bare Mo(110) slab, surface Mo atom (bonded to 10 Mo, and to C and Ga of the adsorbate; 0.1 Å above the adsorbate-free surface's top heavy atom) beside reacted GaMe3 (split into CH3Ga (on Mo) and 2 × CH3 (on Mo)), adsorbed at an areal density of 0.89/nm² / r²SCAN+rVV10 (remark: other products may be lower) / smallest bonded Mo–Mo distance: 2.70 Å / longest Mo-Mo bond distance: 3.18 Å / interatomic distance of the Mo-C bond (substrate to adsorbate): 2.47 Å / interatomic distance of the Mo-Ga bond (substrate to adsorbate): 3.09 Å